Calculated properties

According to PBE, a sheet of TaAsBr has a density of states within about 0.2 eV of the Fermi level of 1.031 states/eV per atom.

According to MACE-MPA-0 (machine-learned potential), Mg4S2SeTe (P3m1, #156) has a bulk modulus of 47 GPa.

At the LDA level, Zn2GeSiN4 (Pc, #7) (-1.5% biaxial strain in the (010) plane) shows a computed smallest direct gap of 2.999 eV.

According to PBE, Co2Si5P7 (P21, #4) has a lattice constant a of 5.910 Å, a lattice constant b of 5.770 Å, a lattice constant c of 12.73 Å and a β of the conventional cell of 90.50 °.